Q: What does r²SCANh give for CaCN2 (R-3m)?
A: The net spin moment is 0.0 μ_B/atom.

Q: What does r2SCAN give for NaLaThRuAsO2Te (P4/nmm, #129)?
A: The net spin moment is 0.0 μ_B/atom.